{"compound": "L11 PtCu", "space_group": "R-3m", "method": "PBE", "remark": "doubtful", "DOS near EF (about ±0.2 eV) [states/eV per atom]": 0.441}
{"compound": "TaRu3", "space_group": "No. 221", "method": "vdW-DF2", "DOS near EF (about ±0.2 eV) [states/eV per atom]": 1.104, "mean Fermi velocity ⟨vF⟩ [10⁵ m/s]": 4.913}
{"compound": "PdAgSn2", "space_group": "P-3m1", "method": "PW91", "DOS near EF (about ±0.2 eV) [states/eV per atom]": 0.355, "mean Fermi velocity ⟨vF⟩ [10⁵ m/s]": 9.905}
{"compound": "NbSiC2", "space_group": "No. 186", "method": "LAK", "DOS near EF (about ±0.2 eV) [states/eV per atom]": 0.415}
{"compound": "TaMoN2", "space_group": "No. 187", "system": "with the lattice vectors of VMoN2", "method": "r2SCAN+SOC", "DOS near EF (about ±0.2 eV) [states/eV per atom]": 0.330}
{"compound": "Pd2CuAu", "space_group": "P3m1", "system": "on the lattice of Pd2CuIn", "method": "PBEsol", "remark": "doubtful", "DOS near EF (about ±0.2 eV) [states/eV per atom]": 0.804}
{"compound": "beta-NiZn", "space_group": "Pm-3m", "method": "revPBE+SOC", "DOS near EF (about ±0.2 eV) [states/eV per atom]": 0.576, "mean Fermi velocity ⟨vF⟩ [10⁵ m/s]": 4.504}
{"compound": "TaGa3", "space_group": "I4/mmm", "system": "+2.4% biaxial strain in the (001) plane, other dimensions held", "method": "PBEsol", "DOS near EF (about ±0.2 eV) [states/eV per atom]": 0.239, "directionally averaged bare plasma frequency [eV]": 2.793, "intraband plasma frequency ωp (E ∥ ab) [eV]": 2.875, "free-carrier plasma energy in the c direction [eV]": 2.621, "orientation-averaged ρλ product [10⁻¹⁶ Ω m²]": 32.30, "basal-plane resistivity scaling figure of merit (ρ0λ) [10⁻¹⁶ Ω m²]": 33.11}
{"compound": "MgGeSe3", "space_group": "No. 148", "method": "PBEsol", "DOS near EF (about ±0.2 eV) [states/eV per atom]": 0.109, "shear modulus (VRH average) [GPa]": 21.42, "aggregate Young's modulus Y (VRH) [GPa]": 57.60, "C11 [GPa]": 102.6, "C12 [GPa]": 54.29, "C13 [GPa]": 39.36}
{"compound": "hcp Y", "space_group": "No. 194", "method": "PBE", "DOS near EF (about ±0.2 eV) [states/eV per atom]": 1.986}
{"compound": "ZnIn2", "space_group": "No. 225", "method": "PBE", "DOS near EF (about ±0.2 eV) [states/eV per atom]": 0.374, "mean Fermi velocity ⟨vF⟩ [10⁵ m/s]": 13.08, "shear modulus (VRH average) [GPa]": 13.37, "aggregate Young's modulus Y (VRH) [GPa]": 36.41, "C11 [GPa]": 62.12, "C12 [GPa]": 34.46}
{"compound": "rock salt YSe", "space_group": "No. 225", "method": "r²SCAN", "DOS near EF (about ±0.2 eV) [states/eV per atom]": 0.495, "mean Fermi velocity ⟨vF⟩ [10⁵ m/s]": 8.569, "directionally averaged bare plasma frequency [eV]": 6.448, "orientation-averaged ρλ product [10⁻¹⁶ Ω m²]": 10.76}
{"compound": "NiCoSi2", "space_group": "No. 123", "method": "LDA", "DOS near EF (about ±0.2 eV) [states/eV per atom]": 0.515, "mean Fermi velocity ⟨vF⟩ [10⁵ m/s]": 3.995}
{"compound": "TiMo2", "space_group": "No. 139", "method": "PBE", "DOS near EF (about ±0.2 eV) [states/eV per atom]": 0.805, "mean Fermi velocity ⟨vF⟩ [10⁵ m/s]": 4.725, "directionally averaged bare plasma frequency [eV]": 6.118, "intraband plasma frequency ωp (E ∥ ab) [eV]": 6.827, "free-carrier plasma energy in the c direction [eV]": 4.369, "orientation-averaged ρλ product [10⁻¹⁶ Ω m²]": 7.631}
{"compound": "Ir2RhAg", "space_group": "No. 156", "method": "PBEsol", "DOS near EF (about ±0.2 eV) [states/eV per atom]": 0.945, "mean Fermi velocity ⟨vF⟩ [10⁵ m/s]": 4.587, "shear modulus (VRH average) [GPa]": 111.6, "aggregate Young's modulus Y (VRH) [GPa]": 293.5, "C11 [GPa]": 513.1, "C12 [GPa]": 180.3}
{"compound": "rock salt InTe", "system": "external pressure of 6 GPa", "method": "PW91", "DOS near EF (about ±0.2 eV) [states/eV per atom]": 0.423, "mean Fermi velocity ⟨vF⟩ [10⁵ m/s]": 10.79}
{"compound": "Hf2Ge", "space_group": "I4/mcm", "system": "+1.5% biaxial strain in the (001) plane, other dimensions held", "method": "PBEsol", "DOS near EF (about ±0.2 eV) [states/eV per atom]": 0.401, "directionally averaged bare plasma frequency [eV]": 3.664, "intraband plasma frequency ωp (E ∥ ab) [eV]": 2.706, "free-carrier plasma energy in the c direction [eV]": 5.062, "orientation-averaged ρλ product [10⁻¹⁶ Ω m²]": 18.70, "basal-plane resistivity scaling figure of merit (ρ0λ) [10⁻¹⁶ Ω m²]": 31.40}
{"compound": "4H-Ag", "space_group": "P63/mmc", "method": "PBE", "DOS near EF (about ±0.2 eV) [states/eV per atom]": 0.271, "mean Fermi velocity ⟨vF⟩ [10⁵ m/s]": 13.66}
{"compound": "AsAlNP", "space_group": "No. 25", "system": "with the lattice vectors of GaAlNP", "method": "rSCAN", "DOS near EF (about ±0.2 eV) [states/eV per atom]": 0.249, "mean Fermi velocity ⟨vF⟩ [10⁵ m/s]": 6.416}
{"compound": "RuGa", "space_group": "No. 221", "system": "with the lattice vectors of RuSi", "method": "LDA", "DOS near EF (about ±0.2 eV) [states/eV per atom]": 0.793, "mean Fermi velocity ⟨vF⟩ [10⁵ m/s]": 5.242}
{"compound": "YSi2", "space_group": "No. 166", "system": "with the lattice vectors of CaSi2", "method": "PBEsol", "DOS near EF (about ±0.2 eV) [states/eV per atom]": 0.441, "mean Fermi velocity ⟨vF⟩ [10⁵ m/s]": 5.462, "directionally averaged bare plasma frequency [eV]": 4.169, "free-carrier plasma energy in the c direction [eV]": 3.139, "orientation-averaged ρλ product [10⁻¹⁶ Ω m²]": 16.68, "basal-plane resistivity scaling figure of merit (ρ0λ) [10⁻¹⁶ Ω m²]": 14.08}
{"compound": "TiCu", "space_group": "No. 123", "system": "with the lattice vectors of MoCu", "method": "PBE", "DOS near EF (about ±0.2 eV) [states/eV per atom]": 0.894, "mean Fermi velocity ⟨vF⟩ [10⁵ m/s]": 4.373, "maximum local spin moment [Bohr magnetons]": 0.000}
{"compound": "TiN", "system": "with the lattice vectors of HfN", "method": "revPBE", "DOS near EF (about ±0.2 eV) [states/eV per atom]": 0.554, "mean Fermi velocity ⟨vF⟩ [10⁵ m/s]": 5.710}
{"compound": "cubic Mg2Sn", "system": "external pressure of 2 GPa", "method": "PBE", "remark": "doubtful", "DOS near EF (about ±0.2 eV) [states/eV per atom]": 0.070}